p(2×2)-O/Ir(111) (0.25 ML, fcc hollow), N atom (bonded to 3 C and Al) of intact adsorbed AlH3(NMe3), adsorbed at an areal density of 0.98/nm²
functional: PBEsol ΔSCF on r2SCAN+rVV10 geometries
remark: its lab check passed, but had no case like this; at best metastable, as a reacted form is lower
E_B(N 1s) (E_F = 0, calibrated to one experimental line): 399.49 eV

bare, unpassivated (100) TiN, N atom (bonded to 2 C and Sn, and to Ti of the surface) of intact adsorbed Sn(NMe2)4, adsorbed at an areal density of 0.86/nm²
functional: PBEsol ΔSCF on r2SCAN+rVV10 geometries
remark: its lab check passed, but had no case like this; at best metastable, as a reacted form is lower
E_B(N 1s) (E_F = 0, calibrated to one experimental line): 399.70 eV
XPS chemical shift of N 1s from the substrate component: 2.27 eV

bare monoclinic HfO2(-111), N atom (bonded to 2 C and Ta; one of 3 alike) of intact adsorbed Ta(NMe2)5, coverage 0.76 per nm²
functional: r2SCAN ΔSCF on r2SCAN+rVV10 geometries
remark: its lab check passed, but had no case like this; partly dissociated, with a bond stretched by over 18%
binding energy E_b of the nitrogen 1s level with respect to the vacuum level of the surface without adsorbates (calibrated to one measured line): 403.29 eV

amorphous Si3N4 with 4.3 F and 4.3 NH per nm², surface N atom (bonded to N and 2 Si; 3.3 Å below the adsorbate-free surface's top heavy atom) beside adsorbed atomic O, coverage 0.86 per nm²
functional: PBEsol ΔSCF on r2SCAN+rVV10 geometries
remark: its lab check passed, but had no case like this; one small patch, and a learned potential made the glass; the surface is metastable, as it has a lower form; a bond of the surface opens
binding energy E_b of the nitrogen 1s level with respect to the vacuum level of the surface without adsorbates (calibrated to one measured line): 404.18 eV
XPS chemical shift of N 1s from the substrate component: 1.25 eV